Calculated properties

AlB2FeO6 [R-3]
functional: r2SCAN+U and HSE06
static permittivity: 11

MnO24P6Ti3V2 [R3]
functional: r2SCAN+U and HSE06
static permittivity: 11

La4O7Rh [C2/m]
functional: PBEsol+U
static permittivity: 26

Be3Se4Zn [P-43m]
functional: r2SCAN meta-GGA
static permittivity: 8